Simulation summary

Ni<sub>2</sub>OSBr<sub>2</sub> (space group No. 25) | rev-vdW-DF2 | longest Br–X distance (X = first-shell neighbor) 2.421 Å